DFT results

Q: What does PBEsol give for substitutional Cl (Ni site) at the (110) twin boundary of NiSi in the MnP structure (1.47 solute atoms per nm²) (remark: not checked against measurements)?
A: The most-stable-site segregation energy, bulk NiSi same-site reference, negative when bound is -1.14 eV.